According to DFT-HSE06, Zn2Si5O12 [P2_12_12_1, No. 19] has a computed band-gap energy of 5.8 eV.
At the DFT-HSE06 level, Ge2Br [P-3m1, No. 164] shows a computed band-gap energy of 0.7 eV.